DFT results

According to PBEsol+DMFT, Ni (Pm-3n) has a largest screened d-shell local moment in the paramagnetic phase of 0.386 μ_B, a largest unscreened (instantaneous) d-shell local moment of 1.040 μ_B and a quasiparticle mass enhancement factor m*/m<sub>b</sub> of 2.524. According to PBEsol+DMFT, PbRuTeO6 (P312) (at 5 GPa) has a largest screened d-shell local moment in the paramagnetic phase of 1.658 μ_B and a largest unscreened (instantaneous) d-shell local moment of 2.033 μ_B. At the PBEsol+DMFT level, Ti<sub>4</sub>In<sub>3</sub> (P6/mmm) shows a largest screened d-shell local moment in the paramagnetic phase of 0.162 μ_B, a largest unscreened (instantaneous) d-shell local moment of 1.691 μ_B and a quasiparticle mass enhancement factor m*/m<sub>b</sub> of 1.227. According to PBEsol+DMFT, tetragonal perovskite SrNbO<sub>3</sub> (I4/mcm) has a largest screened d-shell local moment in the paramagnetic phase of 0.157 μ_B, a largest unscreened (instantaneous) d-shell local moment of 1.493 μ_B and a quasiparticle mass enhancement factor m*/m<sub>b</sub> of 1.225. At the PBEsol+DMFT level, Rb2MoCl4Br2 (I4/mmm) (on the lattice of Cs2MoCl4Br2) shows a largest screened d-shell local moment in the paramagnetic phase of 1.877 μ_B and a largest unscreened (instantaneous) d-shell local moment of 2.283 μ_B. According to PBEsol+DMFT, Cs2AlVTe4 (C2) has a largest screened d-shell local moment in the paramagnetic phase of 2.173 μ_B and a largest unscreened (instantaneous) d-shell local moment of 2.483 μ_B. According to PBEsol+DMFT, 1T-VTe2 (P-3m1) has a largest screened d-shell local moment in the paramagnetic phase of 1.073 μ_B, a largest unscreened (instantaneous) d-shell local moment of 2.152 μ_B and a quasiparticle mass enhancement factor m*/m<sub>b</sub> of 2.027. According to PBEsol+DMFT, half-Heusler TiIrSb (F-43m) (at 2 GPa) has a largest screened d-shell local moment in the paramagnetic phase of 0.056 μ_B and a largest unscreened (instantaneous) d-shell local moment of 1.567 μ_B.